First-principles data

* entrance-channel complex of the gas-phase RuF5 + CH3OH → Ru(CH3O)F4 + HF protolysis, S = 3/2: PBE0-D3(BJ)//ωB97X-D3(BJ) (remark: not checked against measurements) H_rel (298 K, separated reactants as zero) -156.5 kJ mol⁻¹
* gas-phase ligand-exchange intermediate (reactants Mo(CH2CHCH2)4 + BH3, products MoH(CH2CHCH2)3 + BH2CH2CHCH2), singlet state, old and new bonds both present: r²SCAN-D4//ωB97X-D3(BJ) (remark: not checked against measurements) H_rel (298 K, separated reactants as zero) -88.6 kJ mol⁻¹